CsRhSe2 (cesium rhodium selenide) [R-3m, No. 166]
functional: r²SCAN
electron effective mass: 0.33 m0